Computed values

r2SCAN meta-GGA gives FeRh2Ir intermetallic in Cmmm a DOS at EF with SOC of 0.87 per eV per atom and a SOC-corrected cohesive energy of 5.50 eV/atom.
r²SCAN+rVV10 gives CeNBr in P4/nmm an effective hole mass parallel to the ab plane of 1.4 m0 and an effective mass of holes in the c direction of 11 m0.